Simulation summary

Within TM, Sn₂GeSi₅ (P4̄2m) is found to have a mean atomic volume of 23.4 Å3/atom. LaAg₄Al₂ (I4/mmm) was studied in r2SCAN+D3(BJ)-ATM+SOC, where its mean atomic volume equals 19.0 Å3/atom.